DFT results

Ca3LaZn8 (P3), neutral Ca vacancy (next to 1 Ca, 3 La and 12 Zn), 36-atom cell by LDA → D(E) averaged from about 0.4 eV below to about 0.4 eV above EF 0.522 states/eV per atom
IrRh6Zn (P4/mmm) by r2SCAN → D(E) averaged from about 0.4 eV below to about 0.4 eV above EF 0.987 states/eV per atom
Sc4CuC2Sb (P-6m2) by HISS → D(E) averaged from about 0.4 eV below to about 0.4 eV above EF 0.419 states/eV per atom
Pd2AuSi4 (R-3m), Al-on-Si substitution (AlSi) (7-fold site), 1 in 28 by r2SCAN → D(E) averaged from about 0.4 eV below to about 0.4 eV above EF 0.299 states/eV per atom
BaGa4 (I4/mmm) by HSEsol (remark: doubtful) → D(E) averaged from about 0.4 eV below to about 0.4 eV above EF 0.203 states/eV per atom
RhIn4 (P2/m), neutral In-on-Rh antisite, 30-atom cell by PBEsol → D(E) averaged from about 0.4 eV below to about 0.4 eV above EF 0.479 states/eV per atom
Sc2CS (R-3m) by BEEF-vdW → D(E) averaged from about 0.4 eV below to about 0.4 eV above EF 0.080 states/eV per atom
Ni4CuIn (F-43m), neutral In on the Ni site (InNi), 24-atom cell by TASK (remark: not the ground state; doubtful) → D(E) averaged from about 0.4 eV below to about 0.4 eV above EF 0.852 states/eV per atom